Simulation summary

We ran LAK with a full core hole on r2SCAN geometries on an O atom (neighbours Zn at 1.97 Å (which has 4 O), Zn at 2.05 Å (4 O), Zn at 2.06 Å (5 O), In at 2.09 Å (5 O)) in non-crystalline InGaZnO$_4$ (defect-free, quenched sample 1, 1 eV broadening, energy scale calibrated to ZnO's measured peak) (remark: such values missed their lab check; a learned potential made the glass) and found that its onset of the O K-edge absorption (where the cross-section reaches 0.25 Mb) is 531.96 eV, its centroid of the O K-edge absorption (over 528 to 548 eV) is 538.38 eV, its peak energy of the O K-edge absorption (1st of 4 peaks) is 534.8 eV, its peak energy of the O K-edge absorption (2nd of 4 peaks) is 537.3 eV, its peak energy of the O K-edge absorption (3rd of 4 peaks) is 541.2 eV and its peak energy of the O K-edge absorption (4th of 4 peaks) is 543.8 eV.